First-principles data

When a sheet of InGaSeTe (R3m) (1 layer) is calculated with PBE+D3(BJ), the theoretical electronic band gap is 0.43 eV.
We ran HSE03 on monoclinic SnGe<sub>2</sub>Se<sub>3</sub> (Cm) (remark: doubtful: the gap is so narrow that the bands may be crossed or inverted) and found that its theoretical electronic band gap is 0.13 eV.
When orthorhombic Hf<sub>4</sub>Ti<sub>2</sub>SiGeO<sub>16</sub> (Pmmm) is calculated with PBE, the theoretical electronic band gap is 1.50 eV.
When a free-standing 2D crystal of orthorhombic W<sub>2</sub>Se<sub>3</sub>Te (Pmn2<sub>1</sub>) (1-layer-thick film) is calculated with r2SCAN, the theoretical electronic band gap is 1.58 eV.
When θ-Al2O3 (C2/m) is calculated with HSE06, the theoretical electronic band gap is 6.17 eV. Experiment gives Al2O3 (C2/m) a band gap of 7.4 eV (θ).
When monoclinic Mg<sub>2</sub>CaCl<sub>6</sub> (C2/m) is calculated with PBEsol+D3(BJ), the theoretical electronic band gap is 4.93 eV.
When the trigonal Ti<sub>3</sub>AlN<sub>4</sub>(11-20) surface (P3m1) (6.4 Å slab) is calculated with rev-vdW-DF2, the theoretical electronic band gap is 0.00 eV.
We ran LAK on rhombohedral Lu<sub>2</sub>Zn<sub>17</sub> (R-3m) and found that its theoretical electronic band gap is 0.00 eV.